Simulation summary

Task: estimate the r2SCAN+rVV10 result for the (1-11) surface of Au2SnF8 (space group P-1) (ending in F over F and AuF, from the bulk band edges).
Answer: electron affinity 6.93 eV

Task: estimate the HSE06 result for the (110) surface of CaTiF5 (space group C2/c) (ending in F over F and Ca, from the bulk band edges).
Answer: electron affinity 2.41 eV

Q: What does r2SCAN+rVV10 give for the (001) face of CsAg3Se2 (space group C2/m) (terminated by Cs over Se, from the bulk band edges)?
A: The electron affinity is 2.02 eV.

Q: What does HSE06 give for the (11-2) surface of Ba2Ca(BO3)2 (space group C2/m) (ending in O over O and Ba, from the bulk band edges)?
A: The electron affinity is -0.25 eV.